Calculated properties

Formula, Symmetry, System, Theory, VBM depth below vacuum [eV]
WTe2, P-6m2, "sheet, 2 layers", rev-vdW-DF2, 4.76
PtTe, P42/mmc, "(101) surface, 10.2 Å film", HSE06, 5.31